Crystal	Space group	System	Functional	Valence band maximum below the vacuum level [eV]
monoclinic ordered SnS0.5Se0.5	P2_1/m	two-dimensional (2D) nanosheet, 2 layers	PBE+rVV10L	4.36